| formula | system | functional | remark | result |
|---|---|---|---|---|
| Zr–N bond scission by H3PO4(aq) in the Zr(OH)3-NHZr(OH)3 cluster model of an oxidized Zr nitride surface | 3 additional explicit H₂O, etchant at 1 mol L⁻¹, path starting with binding of the new group at the metal center | ωB97M-V/C-PCM//B3LYP-D4 | this method missed its lab check; the change with temperature is unreliable; rough, as its top isn't a saddle; the metal has fewer neighbors than in many solids, so may react far more easily than its film; the metal may hold too few waters; ωB97M-V's barriers on metals are below measured ones; forms with a further bridge, which can be much lower, were left out | base-10 logarithm of the per-bond Eyring rate in s⁻¹ at 80 °C and an etchant concentration of 1 mol L⁻¹ 0.8; base-10 logarithm of the per-bond Eyring rate in s⁻¹ at 160 °C and an etchant concentration of 1 mol L⁻¹ 3.0 |
| amorphous ternary oxide containing gallium and zinc in a mole ratio of 1 to 5 | O atom (bonded to 1 Ga and 2 Zn; 3.03 Å from the defect) at an O vacancy (charge 0; the missing O was bonded to 4 Zn; nearest metals Zn at 1.6 Å, Zn at 1.7 Å, Zn at 1.7 Å, Zn at 1.9 Å and Zn at 3.7 Å) | r2SCAN meta-GGA | such values missed their lab check; a learned potential made the glass | ¹⁷O quadrupole coupling constant (C_Q) 3.44 MHz; electric field gradient asymmetry parameter 0.88 |
| hydroxylated (-111) surface of monoclinic ZrO2, with 4.5 bridging OH groups per nm² | reaction [C4H8O]H* + HfCl4 → [C4H8O]HfCl3* + HCl at a full inhibitor layer of butanal (bound by butanal + H* → C4H9O*; 3.0 per nm²), less one molecule per cell,, 1.33 nm² supercell | r²SCAN+rVV10 | an unconfirmed saddle | partial charge of the reacting H atom at the transition state from Bader analysis 0.34 e; partial charge of the reacting O atom at the transition state from Bader analysis -1.22 e; partial charge of the reacting Hf atom at the transition state from Bader analysis 2.57 e; partial charge of the reacting Cl atom at the transition state from Bader analysis -0.35 e |
| gaseous Co(O)H | name: hydridooxocobalt | ωB97M-V without VV10//ωB97X-D3(BJ) | - | dipole moment 0.82 D |